First-principles data

lithium strontium vanadate (#159) by r²SCAN => magnetic moment per atom 0.00 μB/atom
LiVSi2O6 (Pbcn) by r2SCAN+U => magnetic moment per atom 0.00 μB/atom
Mn2RuPt (#139) by GGA-PBE => magnetic moment per atom 0.00 μB/atom
LiSi2BO6 (#5) by r2SCAN+rVV10 => magnetic moment per atom 0.00 μB/atom
LaIr3Si2 (#74) by GGA-PBE => magnetic moment per atom 0.00 μB/atom
RbTlCl2 (#123) by HSEsol => magnetic moment per atom 0.00 μB/atom
TlSbTeSe (#160) by r2SCAN+rVV10 => magnetic moment per atom 0.00 μB/atom
RbCo2As2 (#139) by r²SCAN => magnetic moment per atom 0.00 μB/atom
Na3Cr2MoO6 (#12) by r²SCAN (remark: the magnetic order is undecided) => magnetic moment per atom 0.25 μB/atom
Ba2ZnSb2 (#72) by GGA-PBE => magnetic moment per atom 0.00 μB/atom
KNaIn2Te4 (#97) by GGA-PBEsol => magnetic moment per atom 0.00 μB/atom
Nb2Ni3Ge (#194) by r²SCAN => magnetic moment per atom 0.52 μB/atom
RbCaZr2F11 (#8) by r²SCAN => magnetic moment per atom 0.00 μB/atom
BaV(BO3)2 (#148) by r²SCAN (remark: the magnetic order is undecided) => magnetic moment per atom 0.10 μB/atom
CaFe2O2S2 (#15) by r²SCAN => magnetic moment per atom 0.00 μB/atom
HfZrO2S2 (#166) by r2SCAN+rVV10 => magnetic moment per atom 0.00 μB/atom